Computed values

r2SCAN meta-GGA predicts that an O atom (neighbours Ga at 1.82 Å (which has 3 O), Ga at 1.88 Å (3 O), Zn at 2.01 Å (4 O); 2.4 Å from the defect) at an O vacancy holding one H (charge 0; as H on metal; the missing O was bonded to 1 In and 2 Ga; nearest metals Ga at 1.6 Å, In at 2.1 Å, Ga at 2.4 Å, In at 3.5 Å and Zn at 3.5 Å) in reduced-density amorphous InGaZnO$_4$ (ρ = 5.53 g cm⁻³) (remark: not checked against measurements; a learned potential made the glass; this form is never the stable one in HSE06) has a ¹⁷O isotropic hyperfine coupling constant of -42.4 MHz, a smallest-magnitude principal value of the ¹⁷O hyperfine tensor of -30.8 MHz, a ¹⁷O HFC tensor principal value of intermediate magnitude of -31.3 MHz and a ¹⁷O hyperfine tensor eigenvalue of greatest magnitude of -65.1 MHz.